DFT results

r2SCAN gives β-Ga2O3 (C2/m) with Al on 4.17% of the Ga sites (1.6×10²¹ cm⁻³) (periodic array of neutral dopants, site beside 6 O, at the undoped r2SCAN lattice, site symmetry m) (remark: not checked against measurements; another form is close in energy, and other methods may prefer it) an interatomic distance from Al averaged over its first nearest neighbors (1NN) of 1.935 Å, a min. NN distance of Al of 1.882 Å, a length of the longest bond between aluminum and its nearest neighbours of 2.002 Å, a displacement of the Al atom from its ideal lattice site of 0.03 Å, an average nearest-neighbor distance of the replaced atom in the undoped crystal of 1.998 Å and an average linear lattice expansion if the cell were free to relax of -0.191 %.

RPBE//r2SCAN+rVV10 predicts that the reaction Ga(CH3)3(g) + H* → Ga(CH3)2* + CH4(g) (exchange with a surface group; the molecule's C atom bonds to the surface group's H atom, and the rest of the molecule stays on the surface) at a surface N atom on H-passivated GaN(000-1) (H on three top atoms in four, 1.05 nm² cell) (remark: not checked against measurements) has a binding energy before reaction (negative if bound) of -0.43 eV, a reaction energy from separated reactants to separated products of -0.26 eV, a reaction energy from separated reactants to adsorbed products, before desorption of -0.14 eV and an energy of desorption of the gaseous product of -0.12 eV.

r2SCAN predicts that Si incorporated on the Hf sublattice (Si_Hf) in monoclinic HfO2 (space group P2_1/c, No. 14) has a d_min(Si–O), q = +4 of 1.69 Å, a Si displacement from the ideal lattice site, charge state +4 of 0.57 Å, a d_min(Si–O), q = +3 of 1.71 Å, a Si displacement from the ideal lattice site, charge state +3 of 0.47 Å, a d_min(Si–O), q = +2 of 1.66 Å and a Si displacement from the ideal lattice site, charge state +2 of 0.63 Å.

PBEsol predicts that the band of the bend of NH bonded to two Si (the lower in wavenumber of 2 such; one mode per cell) at the reacting site after the step N-H* + SiH2I2 → N-SiH2I* + HI on β-phase Si3N4 (0001) surface with areal densities of 6.0 NH2/nm² and 6.0 NH/nm² (1.5 nm² cell) (remark: not checked against measurements; the product may have lower forms) has a surface-normal component of the infrared intensity per cell of 14 km/mol.

rev-vdW-DF2 gives CoCp2 adsorbed on bare C54-TiSi2(001) (coverage 0.64 per nm², intact) (remark: partly dissociated, with a bond stretched by over 18%; the thin slab distorts; the surface is metastable, as it has a lower form) a minimum Co-Ti distance between adsorbate Co and surface Ti of 2.53 Å.

r2SCAN gives interstitial Ga (Ga_i) in HfSiO4 (space group I4_1/amd, No. 141) (in the lowest form on its migration path) (remark: not checked against measurements) a defect relaxation volume in charge state +3 at EF = E_VBM of 11.2 Å³ and a relaxation volume at charge +3, Fermi level at the bottom of the conduction band of 23.1 Å³.

LAK on r2SCAN geometries gives an O atom (bonded to 1 In and 2 Ga; 3.13 Å from the defect) at an O vacancy (charge 0; the missing O was bonded to 1 In and 2 Ga; nearest metals Ga at 1.6 Å, Ga at 1.7 Å, In at 2.2 Å, In at 3.3 Å and Ga at 3.5 Å) in amorphous In-Ga oxide (In:Ga = 1:2) (remark: such values missed their lab check; a learned potential made the glass) a ¹⁷O quadrupolar coupling constant C_Q of 4.39 MHz.

r2SCAN molecular dynamics gives the recoil ejection of F from the surface of initially adsorbate-free TiN(100) slab with F added at an areal density of 22.4 nm⁻² (kick along the outward normal to the F atom, which has 1 F-Ti bond to the surface and is outermost, 0.71 nm² cell at 0 K) (remark: not checked against measurements) a minimum recoil energy for ejection of 5.77 eV and a threshold recoil energy / frozen-atom removal energy of 1.09.

rev-vdW-DF2 predicts that the reaction Al(N(CH3)2)(C2H5)* → Al(N(CH3)2)* + C2H5* on Al/Sc-terminated Al3Sc(111) (remark: this method puts whole depositions too far uphill) has a ΔE of reaction with adsorbates at infinite separation of 0.58 eV.

PBEsol Born charges predicts that the cell's unreacted O-H bonds (7, held in place) around the step O-H* + SiMe3(NMe2) → O-SiMe3* + HNMe2 on a-Al2O3 terminated by OH at an areal density of 7.2 nm⁻² (1.1 nm² cell) (remark: not checked against measurements; one small patch, and a learned potential made the glass; rough, from few k-points) has a summed IR stretch intensity (before the step, E ⊥ surface) of 268 km/mol.

rev-vdW-DF2 gives one In atom filling a single Ta vacancy 4.2 Å beneath the Si-terminated (10-12) facet of TaSi2 an In z-coordinate relative to the top atoms of the clean slab (positive towards vacuum) of -4.04 Å, an In displacement from the ideal lattice site of 0.12 Å, a shortest In–Si distance of 2.73 Å, a shortest In–Ta distance of 3.07 Å, an In Bader charge of 0.39 e and a largest shift in a host atom's position of 0.29 Å.

r2SCAN with semicore states predicts that an O atom (bonded to 1 In, 1 Ga and 1 Zn at 1.84 to 2.07 Å) (the lower in coupling of 2 such) in a-InGaZnO (In:Ga:Zn = 1:4:1) (defect-free, quenched sample 1) (remark: such values missed their lab check; a learned potential made the glass) has a ¹⁷O quadrupolar coupling constant C_Q of 3.16 MHz.

ωB97X-D3(BJ) gives gas-phase ligand exchange between WF6 and Al(CH3)2Cl to form WClF5 and Al(CH3)2F a R_W–F (reacting bond in reactant 1) of 1.84 Å, a Mayer bond order of the reacting W-F bond in the first reactant of 1.09, a Hirshfeld charge q_W in reactant 1 of 0.99 e, an Al–Cl bond length (reacting bond, second reactant) of 2.11 Å, a Mayer bond order in reactant 2 of the Al–Cl bond involved in the reaction of 1.14 and a net atomic charge of Al in the second reactant from Hirshfeld analysis of 0.58 e.

r2SCAN gives an O atom (bonded to 2 In and 1 Zn; 3.71 Å from the defect) at an O vacancy (charge 0; the missing O was bonded to 1 Ga and 2 Zn; nearest metals Ga at 1.4 Å, Zn at 1.6 Å, Zn at 2.4 Å, Zn at 3.2 Å and In at 3.5 Å) in a-InGaZnO4 at a low density of 5.24 g/cm³ (remark: not checked against measurements; a learned potential made the glass; with the core hole its sign may differ) an O 1s binding energy shift in the initial-state approximation, relative to the O mean in the pristine film of -0.46 eV and an initial-state O 1s core-level binding energy shift relative to the same atom in the defect-free structure of 0.01 eV.

scalar-relativistic CCSD(T) gives the neon–cesium neutral-atom pair in isolation (lowest electronic state found, relative to the separate atoms) (remark: not checked against measurements; the basis may hold a barely bound electron too tightly) an interatomic potential energy U(r) at r = 0.35 Å of 2783.9 eV.

scalar-relativistic CCSD(T) predicts that the vanadium–niobium neutral-atom pair in isolation (lowest electronic state found, relative to the separate atoms) (remark: not checked against measurements) has an interatomic potential energy U(r) at r = 0.35 Å of 4352.6 eV, an interatomic potential energy U(r) at r = 0.4 Å of 3011.4 eV, an interatomic potential energy U(r) at r = 0.45 Å of 2161.7 eV, an interatomic potential energy U(r) at r = 0.5 Å of 1587.1 eV, an interatomic potential energy U(r) at r = 0.6 Å of 899.0 eV and an interatomic potential energy U(r) at r = 0.8 Å of 297.5 eV.